Computed values

We ran r2SCAN+rVV10 on a free-standing (101) film of 6 cation layers cut from rutile (P42/mnm) TiO2 (bare) (remark: not checked against measurements) and found that its surface stress component parallel to the 4.58 Å lattice vector (positive = tensile) is 0.29 N/m, its surface stress σs perpendicular to the 4.58 Å cell vector (negative if compressive) is 0.20 N/m and its magnitude of the surface shear stress along the 4.58 Å cell edge is 0.04 N/m.
When gaseous WMe4⁻ (doublet, anion of: tetramethyltungsten) is calculated with ωB97X-D3(BJ), the zero point energy (ZPE) is 3.727 eV.
We ran HSE06 (partly with r2SCAN force constants) + T-matrix and Boltzmann transport on a Si interstitial (Si_i) in zinc-blende aluminum phosphide (charge +2, no free-carrier scattering, 1e20 defects/cm³, 300 K, relaxation-time approximation) (remark: the same calculation in r2SCAN missed its lab check on dopants that give free carriers; the defect's scattering is probably a little low; rough, as an atom is too loosely held to be harmonic) and found that its phonon frequency f_50 at 50% of the accumulated κph is 3.2 THz and its phonon mean free path at 50% cumulative thermal conductivity is 81 nm.
When SiHF3* → SiF3* + H* on the Si-terminated NiSi2(111) surface is calculated with harmonic transition-state theory on rev-vdW-DF2 (remark: this method missed its lab check on barriers), the log10 of the forward rate constant in s⁻¹ at 200 °C is 5.7, the log10 of the forward rate constant in s⁻¹ at 300 °C is 6.7, the log10 of the forward rate constant in s⁻¹ at 400 °C is 7.5, the log10(k_rev/s⁻¹) at 300 °C, per site at unit coverages is 2.4 and the log₁₀ of the surface reaction probability per collision from the gas phase at 300 °C is -7.0.
When the ligand transfer F* + BBr3 → Br* + BFBr2, which hands Br to a top Hf atom (originally bonded to 5 F and 3 O) on fluorinated m-HfO2(-111) with 18.3 F/nm² (1.31 nm² cell) is calculated with transition-state theory on rev-vdW-DF2//r2SCAN+rVV10 (remark: r2SCAN+rVV10 missed its lab check on barriers; a lower path may exist; a surface atom is also pulled from its site; the starting site has a lower form; the surface is metastable, as it has a lower form), the log10 of the rate per vacant site in s⁻¹ for barrier crossing from the gas phase, 1 Torr and 150 °C is -4.7, the log10 of the rate per vacant site in s⁻¹ for barrier crossing from the gas phase, 1 Torr and 250 °C is -3.6, the log10 of the rate per vacant site in s⁻¹ for barrier crossing from the gas phase, 1 Torr and 350 °C is -2.9, the common logarithm of the elementary-step rate constant in s⁻¹ at 150 °C, referenced to the adsorbed state is 3.5, the common logarithm of the elementary-step rate constant in s⁻¹ at 250 °C, referenced to the adsorbed state is 5.2 and the common logarithm of the elementary-step rate constant in s⁻¹ at 350 °C, referenced to the adsorbed state is 6.3.
We ran ωB97M-V//PBE0-D3(BJ) on the gas-phase reaction GeH3Me → GeH2Me + H and found that its BDE at 298 K is 352.2 kJ mol⁻¹, its Gibbs free energy change of the reaction at 298 K and 1 bar is 314 kJ mol⁻¹, its Gibbs free energy change of the reaction at 500 K and 1 bar is 288 kJ mol⁻¹ and its Gibbs free energy change of the reaction at 700 K and 1 bar is 261 kJ mol⁻¹.
When a Ga atom (bonded to 4 O and 1 H; to 5 O without the defect; 1.82 Å from the defect) at an O vacancy holding one H (charge +1; as H on metal; the missing O was bonded to 2 Ga and 1 Zn; nearest metals Ga at 1.7 Å, Ga at 1.9 Å, Zn at 2.0 Å, In at 3.2 Å and Zn at 3.4 Å) in amorphous In-Ga-Zn oxide (In:Ga:Zn = 1:1:2) is calculated with HSE06 on r2SCAN geometries (remark: such values missed their lab check; a learned potential made the glass), the NQCC C_Q for Ga-71 is 42.2 MHz.
We ran HSE06 ΔSCF on r2SCAN geometries on an O atom (neighbours Ga at 1.92 Å (which has 5 O), Zn at 1.92 Å (3 O), Zn at 1.97 Å (4 O); 3.32 Å from the defect) at an O vacancy (charge 0; the missing O was bonded to 1 In, 1 Ga and 2 Zn; nearest metals Ga at 1.8 Å, In at 2.3 Å, Zn at 2.5 Å, Zn at 2.5 Å and Zn at 3.2 Å) in am-InGaZnO4 (remark: not checked against measurements; a learned potential made the glass) and found that its XPS chemical shift ΔEb of the O 1s level relative to its mean in the defect-free film is 0.07 eV.
When the aqueous reaction H2O + [In(OH)3(NH2)]⁻ → NH3 + [In(OH)4]⁻ (undissociated molecules at 1 mol/L in pure water, no explicit solvent) is calculated with LC-ωPBE-D3(BJ)/SMD//B3LYP-D4 (remark: checked against only a few measurements), the G(products) − G(reactants) at 25 °C is -47.7 kJ mol⁻¹.
When SiH2F* → SiH2* + F* on the Si-terminated Mo3Si(110) surface is calculated with RPBE//rev-vdW-DF2, the activation energy (Ea) relative to the adsorbed reactant state is 0.43 eV.
We ran r2SCAN+rVV10 on one Pd atom on defect-free freestanding single-layer 1T-HfS2 (where it lands) and found that its Bader charge of Pd is 0.03 e, its Hirshfeld atomic spin moment, Pd is 0.00 Bohr magnetons, its spin moment of the whole cell (N↑ − N↓) is 0 Bohr magnetons, its nearest-neighbor Pd–S distance is 2.35 Å and its nearest-neighbor Pd–Hf distance is 2.91 Å.
We ran HSE06-D3(BJ)//r2SCAN+rVV10 on the etch step (*Si)2SnF2 + HF(g) → (*Si)SnF3 + *SiH (HF breaking the Sn-Si back bond; once the site has reacted with 1 F2; Sn in place of the reacting Si atom) on Si(100)-(2×1), with one F on each dimer atom (1.18 nm² cell) (remark: r2SCAN+rVV10 missed its lab check on barriers) and found that its intrinsic activation barrier (referenced to the adsorbed reactants) is 1.73 eV, its barrier height relative to the separated reactants is 1.39 eV and its reverse activation barrier is 1.29 eV.
We ran HSE06 hybrid DFT on Mn incorporated on the In sublattice (Mn_In) in cubic indium(III) oxide (in its lowest form at each charge) (remark: the supercell may bias an open shell's anisotropy; its two charges lie on unlike sites or axes; not checked against measurements) and found that its CTL (+1/0) referenced to the valence band edge, cell volume changed hydrostatically by -1.5% is 1.943 eV, its CTL (+1/0) referenced to the valence band edge, cell volume changed hydrostatically by +1.5% is 1.790 eV, its charge transition level ε(+1/0) relative to the VBM at -2% biaxial strain in the (001) plane, most favorable defect orientation is 1.918 eV, its charge transition level ε(+1/0) relative to the VBM at +2% biaxial strain in the (001) plane, most favorable defect orientation is 1.699 eV, its defect level E(+1/0) − Ev in the most stable orientation, uniaxially stressed along [110] to -1% strain is 1.844 eV and its defect level E(+1/0) − Ev in the most stable orientation, uniaxially stressed along [110] to +1% strain is 1.814 eV.
We ran transition-state theory on ωB97M-V//r2SCAN+rVV10 on methoxo(methyl)bis(methylcyclopentadienyl)hafnium adsorbed on amorphous SiO2 surface with an OH density of 4.1 nm⁻² (1.45 nm² cell, gas at 10 Pa) (remark: not checked against measurements; one patch of a glass that a learned potential made; the reference surface relaxed to a lower form; the slab has a lower form) and found that its log10 of the equilibrium site occupancy (fraction of sites) by the intact molecule at 250 °C, neglecting reactions is -1.3.
When the reaction OH(surface) + HCl(g) → Cl(surface) + H2O(g) on OH-terminated 4H-SiC(0001) (one OH per surface Si) with 6.1 OH/nm² replaced by Cl (0.98 nm² cell) is calculated with (RPA+rSE)@PBEsol//r2SCAN+rVV10 (remark: r2SCAN+rVV10 missed its lab check on metals; on the hexagonally stacked one of this polytype's two terraces; the starting surface has a lower form), the average reaction energy from zero to this coverage is 0.46 eV.
We ran optB88-vdW//rev-vdW-DF2 on atomic Br adsorbed on Al-terminated Al3Ta(110) (remark: the same calculation in rev-vdW-DF2 missed its lab check on binding energies) and found that its harmonic Gibbs free energy of adsorption at 10 Pa and 200 °C is -2.46 eV, its harmonic Gibbs free energy of adsorption at 10 Pa and 300 °C is -2.26 eV and its harmonic Gibbs free energy of adsorption at 10 Pa and 400 °C is -2.06 eV.